First-principles data

Q: What does r2SCAN molecular dynamics give for one impact of a neutral 25 eV Ar atom on restructured amorphous Si3N4 with fluorine and NH (incident along the normal, aimed at a point 0.1 Å from the highest Si atom, on a line that passes 0.69 Å from F 0.6 Å above the top and 0.10 Å from Si 0.8 Å below the top, slab at 0 K, depths below the host's highest atom, negative above it) (remark: one trajectory, not a mean; a learned potential made the glass)?
A: The distance of the incident particle from the nearest target atom 64.7 fs into the simulation is 2.37 Å, the distance of the incident particle from the nearest target atom 102.2 fs into the simulation is 2.64 Å, the distance of the incident particle from the nearest target atom 118.7 fs into the simulation is 2.68 Å, the distance of the incident particle from the nearest target atom 135.2 fs into the simulation is 2.91 Å and the distance of the incident particle from the nearest target atom 167.8 fs into the simulation is 3.64 Å.

Q: What does r2SCAN molecular dynamics give for one impact of a neutral 35 eV Ar atom on monoclinic HfO2(-111) after fluorination to a coverage of 18.3 F/nm² (projectile launched perpendicular to the surface, aimed to miss fluorine at height 1.0 Å by 1.14 Å and hafnium at depth 0.5 Å by 1.30 Å, 0 K substrate, negative depths lie above the highest host atom) (remark: one trajectory, not a mean)?
A: The distance of the incident particle from the nearest target atom 1 fs into the simulation is 3.25 Å, the distance of the incident particle from the nearest target atom 6 fs into the simulation is 2.65 Å, the distance of the incident particle from the nearest target atom 11 fs into the simulation is 2.10 Å, the distance of the incident particle from the nearest target atom 16.3 fs into the simulation is 1.70 Å, the distance of the incident particle from the nearest target atom 18.5 fs into the simulation is 1.66 Å and the distance of the incident particle from the nearest target atom 22.2 fs into the simulation is 1.80 Å.

Q: What does r2SCAN molecular dynamics give for one impact of a neutral 5 eV Cl atom on MoS2 monolayer (incidence: normal, impact parameters: 1.44 Å and 1.89 Å (two first-layer S atoms), slab temperature: 0 K, depth origin: topmost host atom, positive downward) (remark: one trajectory, not a mean)?
A: The distance of the incident particle from the nearest target atom 1.3 fs into the simulation is 3.72 Å, the distance of the incident particle from the nearest target atom 13 fs into the simulation is 3.15 Å, the distance of the incident particle from the nearest target atom 24.5 fs into the simulation is 2.59 Å, the distance of the incident particle from the nearest target atom 36.6 fs into the simulation is 2.07 Å, the distance of the incident particle from the nearest target atom 51 fs into the simulation is 1.79 Å and the distance of the incident particle from the nearest target atom 65.5 fs into the simulation is 2.16 Å.

Q: What does r2SCAN molecular dynamics give for one impact of a neutral 15 eV He atom on uncovered W(100) substrate (incidence: normal, impact parameters: 1.08 Å (first-layer W) and 1.44 Å (W, 1.5 Å deep), slab temperature: 0 K, depth origin: topmost host atom, positive downward) (remark: one trajectory, not a mean)?
A: The distance of the incident particle from the nearest target atom 16.4 fs into the simulation is 1.51 Å, the distance of the incident particle from the nearest target atom 19.9 fs into the simulation is 1.36 Å, the distance of the incident particle from the nearest target atom 28.6 fs into the simulation is 1.20 Å, the distance of the incident particle from the nearest target atom 32.7 fs into the simulation is 1.58 Å, the distance of the incident particle from the nearest target atom 41.2 fs into the simulation is 2.62 Å and the distance of the incident particle from the nearest target atom 46.5 fs into the simulation is 3.75 Å.

Task: estimate the r2SCAN molecular dynamics result for one impact of a neutral 66 eV Ar atom on (0001) face of graphite (incidence: normal, impact parameters: 0.70 Å and 0.72 Å (two first-layer C atoms), slab temperature: 0 K, depth origin: topmost host atom, positive downward) (remark: one trajectory, not a mean).
Answer: distance of the incident particle from the nearest target atom 23.8 fs into the simulation 1.76 Å, distance of the incident particle from the nearest target atom 31.4 fs into the simulation 2.19 Å, distance of the incident particle from the nearest target atom 135.1 fs into the simulation 2.69 Å, distance of the incident particle from the nearest target atom 305.7 fs into the simulation 2.19 Å, distance of the incident particle from the nearest target atom 476.9 fs into the simulation 2.78 Å and distance of the incident particle from the nearest target atom 681.1 fs into the simulation 4.28 Å

Q: What does r2SCAN molecular dynamics give for one impact of a neutral 15 eV Ar atom on rearranged form of amorphous SiO2 with F (incident along the normal, on a line that passes 0.56 Å from F 1.4 Å below the top and 0.92 Å from Si 2.3 Å below the top, slab at 0 K, depths below the host's highest atom, negative above it) (remark: one trajectory, not a mean; a learned potential made the glass)?
A: The distance of the incident particle from the nearest target atom 1.3 fs into the simulation is 3.27 Å, the distance of the incident particle from the nearest target atom 8.9 fs into the simulation is 2.63 Å, the distance of the incident particle from the nearest target atom 16.7 fs into the simulation is 2.03 Å, the distance of the incident particle from the nearest target atom 23.8 fs into the simulation is 1.75 Å, the distance of the incident particle from the nearest target atom 27.8 fs into the simulation is 1.83 Å and the distance of the incident particle from the nearest target atom 47.5 fs into the simulation is 2.10 Å.

Q: What does r2SCAN molecular dynamics give for one impact of a neutral 6.8 eV Xe atom on uncovered Pt(111) substrate (incidence angle 30° from the surface normal, impact parameters 1.91 and 0.58 Å to two top-layer Pt atoms, slab at 0 K, depth measured from the topmost host atom, positive inward) (remark: one trajectory, not a mean)?
A: The distance of the incident particle from the nearest target atom 1.3 fs into the simulation is 4.43 Å, the distance of the incident particle from the nearest target atom 24 fs into the simulation is 3.79 Å, the distance of the incident particle from the nearest target atom 44.4 fs into the simulation is 3.24 Å, the distance of the incident particle from the nearest target atom 64.9 fs into the simulation is 2.74 Å, the distance of the incident particle from the nearest target atom 86.6 fs into the simulation is 2.35 Å and the distance of the incident particle from the nearest target atom 119.7 fs into the simulation is 2.17 Å.

Task: estimate the r2SCAN molecular dynamics result for one impact of a neutral 5 eV H atom on bare Si(100), with buckled dimers (p(2×2)) (incident along the normal, on a line that passes 1.79 Å from Si at the top and 0.84 Å from Si 1.4 Å below the top, slab at 0 K, depths below the host's highest atom, negative above it) (remark: one trajectory, not a mean).
Answer: distance of the incident particle from the nearest target atom 104.1 fs into the simulation 2.71 Å

Task: estimate the r2SCAN molecular dynamics result for one impact of a neutral 25 eV Ar atom on Cl/Si0.5Ge0.5(100)-(2×1) at a coverage of 1 Cl per dimer atom (incident along the normal, aimed at a point 0.1 Å from the middle of the widest gap between the top atoms, on a line that passes 1.85 Å from Ge 1.2 Å below the top and 0.23 Å from Ge 2.5 Å below the top, slab at 0 K, depths below the host's highest atom, negative above it) (remark: one trajectory, not a mean).
Answer: distance of the incident particle from the nearest target atom 1.2 fs into the simulation 3.72 Å, distance of the incident particle from the nearest target atom 7.1 fs into the simulation 3.29 Å, distance of the incident particle from the nearest target atom 13 fs into the simulation 2.94 Å, distance of the incident particle from the nearest target atom 19 fs into the simulation 2.71 Å, distance of the incident particle from the nearest target atom 25 fs into the simulation 2.65 Å and distance of the incident particle from the nearest target atom 31.1 fs into the simulation 2.77 Å

Task: estimate the r2SCAN molecular dynamics result for one impact of a neutral 25 eV Ar atom on Mo(110), with half a layer of O in threefold hollows (2×1) (projectile launched perpendicular to the surface, aimed to miss oxygen at height 1.1 Å by 0.72 Å and molybdenum at depth 0.1 Å by 0.97 Å, 0 K substrate, negative depths lie above the highest host atom) (remark: one trajectory, not a mean).
Answer: distance of the incident particle from the nearest target atom 1.2 fs into the simulation 3.30 Å, distance of the incident particle from the nearest target atom 7.1 fs into the simulation 2.67 Å, distance of the incident particle from the nearest target atom 13.1 fs into the simulation 2.07 Å, distance of the incident particle from the nearest target atom 19.5 fs into the simulation 1.66 Å, distance of the incident particle from the nearest target atom 29.1 fs into the simulation 1.93 Å and distance of the incident particle from the nearest target atom 36.9 fs into the simulation 1.80 Å

Q: What does r2SCAN molecular dynamics give for one impact of a neutral 75 eV Ar atom on uncovered Cu(111) substrate (perpendicular incidence, nominal impact point 0.1 Å from the topmost Cu, incidence axis 0.10 Å from Cu in the top layer and 1.36 Å from Cu 2.1 Å below that layer, Ts = 0 K, depth zero at the host's topmost atom and increasing into the bulk) (remark: the pseudopotentials make the closest collision's repulsion too high; one trajectory, not a mean)?
A: The distance of the incident particle from the nearest target atom 0.7 fs into the simulation is 3.97 Å, the distance of the incident particle from the nearest target atom 4.1 fs into the simulation is 3.32 Å, the distance of the incident particle from the nearest target atom 7.5 fs into the simulation is 2.67 Å, the distance of the incident particle from the nearest target atom 10.9 fs into the simulation is 2.03 Å, the distance of the incident particle from the nearest target atom 14.5 fs into the simulation is 1.40 Å and the distance of the incident particle from the nearest target atom 17 fs into the simulation is 1.14 Å.

Task: estimate the r2SCAN molecular dynamics result for one impact of a neutral 25 eV H atom on bare Ru(0001) (incident along the normal, aimed at a point 0.1 Å from the highest Ru atom, on a line that passes 0.10 Å from Ru at the top and 1.48 Å from Ru 2.0 Å below the top, slab at 0 K, depths below the host's highest atom, negative above it) (remark: the pseudopotentials make the closest collision's repulsion too high; one trajectory, not a mean; leaves out the loss to the electrons, which may be larger).
Answer: distance of the incident particle from the nearest target atom 5.3 fs into the simulation 1.93 Å and distance of the incident particle from the nearest target atom 6.2 fs into the simulation 2.57 Å